Simulation summary

crystal	space group	case	lab value	method	remark	result
CuTe	Fm-3m	(110) surface, 5.7 Å film	-	PET-MAD-S 1.6 (machine-learned potential)	-	surface energy γ 0.52 J m-2
Al	Fm-3m	(111) surface, 7.0 Å film	-	DFT (PBE)	doubtful	DOS near EF (about ±0.2 eV) 0.358 states/eV per atom
TaMoN	P4/nmm	(100) surface plane, t_film = 4.6 Å	-	MACE-MPA-0 (machine-learned potential)	-	surface energy γ 2.71 J m-2
WGeSi	Fmm2	-	-	DFT-LDA	doubtful: it includes the strain energy of another functional's geometry	enthalpy of formation -0.20 eV atom⁻¹
K6CSe	C2/m	-	-	DFT (PBEsol)	doubtful	cell parameter along the c axis 14.55 Å
HfTaTe4	P2/m	sheet, 1 layer	-	optB88-vdW	-	work function φ 4.66 eV
InGa2P3	Cmc2_1	(110) surface plane, t_film = 11.6 Å	-	WC	doubtful: it includes the strain energy of another functional's geometry	surface energy γ 0.69 J m-2
HfSi	P63/mmc	-	HfSi (Pnma): formation enthalpy = -142 kJ/mol (298 K)	DFT (PBEsol)	doubtful: it includes the strain energy of another functional's geometry	enthalpy of formation -0.46 eV atom⁻¹